Simulation summary

crystal  space group  theory  result
BaNi₂Sn₂ intermetallic  C2/m  r²SCAN  energy of formation -0.42 eV per atom
Hf3B2Bi  P63/mmc  r²SCAN  electrons per atom (filled shells, Bi 6p) 3.4; band centre from the Fermi level (filled shells, Bi 6p) -3.10 eV
NbV2Ga2  C2/m  r²SCAN  states at the Fermi level per eV per atom of its element (Nb 4d) 0.49; states at the Fermi level per eV per atom of its element (V 3d) 0.80; states at the Fermi level per eV per atom of its element (Ga 4s) 0.012; states at the Fermi level per eV per atom of its element (Ga 4p) 0.11
Cr₂Pd₈As (chromium palladium arsenide)  Immm  r²SCAN  resistivity times mean free path along worst axis 27.3 ×10⁻¹⁶ Ω m²
Sr₃HoRhO₆ (strontium holmium rhodium oxide)  R-3c  r²SCAN  mean Bader charge (Sr) 1.58 e; mean Bader charge (Ho) 2.04 e; mean Bader charge (Rh) 1.18 e; mean Bader charge (O) -1.33 e
CaV₄O₉ (calcium vanadium oxide)  P4/n  r²SCAN+U  electron mass (in the ab plane) 9.3 m_e
La₂Au₄Ga₃Si (lanthanum gold gallium silicide)  P-4m2  r²SCAN  colour CIELAB (L*) 79; colour CIELAB (a*) -3; colour CIELAB (b*) 5; colour CIELAB (C*) 5
calcium tellurate  P2₁/c  r²SCAN  bulk modulus 114 GPa
Fe₄Ni₅Pt₄ intermetallic  I4/m  r²SCAN  magnetisation 1.27 T; spin polarisation at Fermi level -41 %
Mg2Zn15Al2  R-3m  r²SCAN  states at the Fermi level per eV per atom of its element (Zn 3d) 0.008; states at the Fermi level per eV per atom of its element (Al 3p) 0.30
KLa(NH2)4  C2/c  HSE06  calculated least direct gap 4.09 eV; calculated band gap with spin-orbit coupling 4.02 eV
C₁₆H₂₀MnN₈O₆  P-1  r²SCAN+rVV10  electrons per atom (filled shells, N 2p) 3.1; band centre from the valence band top (filled shells, N 2p) -5.84 eV; electrons per atom (filled shells, H 1s) 0.6; band centre from the valence band top (filled shells, H 1s) -7.49 eV